Calculated properties

We ran r2SCAN on ScNi2Si2 in I4/mmm and found that its average volume per atom is 13.7 Å^3/atom.

When Hf3PtAl3Si2 in P-62m is calculated with PBEsol, the average volume per atom is 16.4 Å^3/atom.